DFT results

## CdAs [Pbca]
DFT (PBE) results
compression modulus: 49 GPa

## NaLiS [P63/mmc]
DFT (PBE) results
compression modulus: 32 GPa

## Ag2SiTe3 [Cc]
MACE-MPA-0 (machine-learned potential) results
compression modulus: 35 GPa

## TiSF2 [P4/mmm]
DFT (PBEsol) results
compression modulus: 102 GPa